DFT results

| Crystal | Symmetry | Functional | Result |
|---|---|---|---|
| NaBaTiNbO6 | F-43m | DFT (r2SCAN) | r2SCAN band gap before spin-orbit correction 2.08 eV |
| MgAg4Sn | C2/m | DFT (r2SCAN) | width of the energy range where the principal components of Re ε differ in sign 0.00 eV; average imaginary part of the interband relative permittivity (800–2500 nm) 48 |
| Sr2GdIrO6 | C2/m | hybrid DFT (HSE06) | calculated lowest direct bandgap 0.95 eV |
| MoNi12Sn3 | P4/mmm | DFT (r2SCAN) | plasma frequency 2.26 eV; Fermi velocity v_F (rms) 2.09 ×10⁵ m/s; bulk resistivity × electron mean free path 22.4 ×10⁻¹⁶ Ω m²; plasma frequency along the direction where it is lowest 1.61 eV; largest intraband plasma frequency 2.52 eV; resistivity scaling figure of merit ρλ for the best axis 17.9 ×10⁻¹⁶ Ω m² |
| VNi12Cu3 | P4/mmm | DFT (r2SCAN) | partial DOS of V 3d states at E_F per eV and V atom 0.92; partial DOS of Ni 3d states at E_F per eV and Ni atom 0.84; partial DOS of Cu 3d states at E_F per eV and Cu atom 0.29 |
| PaHBr2 | R3m | r2SCAN+rVV10 | formation energy from the elements -1.3 eV per atom |
| Rb2AgInF6 | Fm-3m | r2SCAN with spin–orbit coupling | magnitude of the valence-band spin splitting 0.00 meV; valence-band spin-splitting strength α_v 0.00 eV Å; SOC-induced conduction-band spin splitting 0.00 meV; SOC-induced spin-splitting parameter α (conduction band) 0.00 eV Å |
| MgIn2Ga2 | P4/mbm | DFT (r2SCAN) | minimum Ga–Ga interatomic distance 2.57 Å; d_NN(In–Ga) 2.88 Å; d_NN(Mg–Ga) 2.89 Å |